Calculated properties

| crystal | symmetry | system | functional | average DOS within approximately ±0.2 eV of the Fermi level [states/eV per atom] |
|---|---|---|---|---|
| Pt2GeSi | Pmma | (100) surface, 5.0 Å film | DFT-PBE | 0.169 |
| (001) rock-salt hafnium nitride surface | Fm-3m, #225 | 15.9 Å film | DFT-PBE | 0.322 |